Compound; System; Theory; Transition-state interatomic distance of the As–Si bond made in the reaction [Å]; Transition-state interatomic distance of the H–Si bond made in the reaction [Å]; Transition-state interatomic distance of the As–H bond broken in the reaction [Å]; Lower bound on the imaginary frequency of the transition state [cm-1]
clean Si(111)-2×2 with adatoms; "reaction AsH3(g) → AsH2* + H* (dissociative adsorption; AsH2 goes to the Si adatom and H to the Si rest atom) at an adatom and the nearest rest atom (bare Si and bare Si), 1.54 nm² cell"; r2SCAN+rVV10; 2.57; 2.21; 1.61; 79